[ωB97X-D3(BJ)] gaseous Ir(EtCp)(C2H4)2⁻, doublet, anion of: (ethylcyclopentadienyl)bis(ethylene)iridium (remark: the ion is at best metastable): Hirshfeld charge q(Ir) = 0.17 e, Hirshfeld partial charge on the C5H4Et ligand = -0.50 e, least positive Hirshfeld charge on one ethylene ligand = -0.34 e, most positive Hirshfeld charge on one ethylene ligand = -0.33 e, Ir Hirshfeld spin population = 0.53, Hirshfeld spin population on the ethylcyclopentadienyl ligand = 0.28
[ωB97X-D3(BJ)] gaseous Ir(OAc)2⁻, singlet, anion of: bis(acetato)iridium: Hirshfeld charge q(Ir) = -0.20 e, Hirshfeld charge on each acetato ligand = -0.40 e
[ωB97X-D3(BJ)] gaseous Ir(Me-amd)⁺, doublet, cation of: (N,N'-dimethylacetamidinato)iridium: Hirshfeld charge q(Ir) = 0.45 e, Hirshfeld charge on the N,N'-dimethylacetamidinato ligand = 0.55 e, Ir Hirshfeld spin population = 0.74, Hirshfeld spin population on the N,N'-dimethylacetamidinato ligand = 0.26
[ωB97X-D3(BJ)] gaseous IrOCl4⁺, singlet, rearranged, cation of: tetrachlorooxoiridium: Hirshfeld charge q(Ir) = 0.57 e, Hirshfeld charge q(O) = -0.06 e, lowest Cl Hirshfeld atomic charge = 0.02 e, most positive Cl net atomic charge by Hirshfeld partitioning = 0.26 e
[ωB97X-D3(BJ)] gaseous IrF(CO)2⁺, doublet, cation of: dicarbonylfluoroiridium: Hirshfeld charge q(Ir) = 0.68 e, Hirshfeld charge q(F) = -0.20 e, min. signed Hirshfeld charge on one CO ligand = 0.23 e, most positive Hirshfeld charge on a single CO ligand = 0.28 e, Ir Hirshfeld spin population = 0.96, F Hirshfeld spin population = 0.02
[ωB97X-D3(BJ)] gaseous IrO2Cl2⁻, singlet, anion of: dichlorodioxoiridium: Hirshfeld charge q(Ir) = 0.35 e, q_Hirshfeld per O atom = -0.29 e, q_Hirshfeld per Cl atom = -0.38 e
[ωB97X-D3(BJ)] gaseous IrBr(CO)3, name: bromotricarbonyliridium: Hirshfeld charge q(Ir) = 0.01 e, Hirshfeld charge q(Br) = -0.24 e, min. signed Hirshfeld charge on one CO ligand = 0.01 e, most positive Hirshfeld charge on a single CO ligand = 0.11 e
[ωB97X-D3(BJ)] gaseous Ir(O2CH)3⁺, doublet, cation of: tris(formato)iridium: Hirshfeld charge q(Ir) = 0.69 e, Hirshfeld charge on each formato ligand = 0.10 e, Ir Hirshfeld spin population = 0.83, Hirshfeld spin population on each formato ligand = 0.06